Computed values

[rev-vdW-DF2] a layer of atomic O on the stepped Ir(211) surface, 5.5 O atoms/nm² (remark: this method missed its lab check on pure metals): per-O average adsorption energy relative to gaseous H2O minus gaseous H2, negative if exothermic = 0.30 eV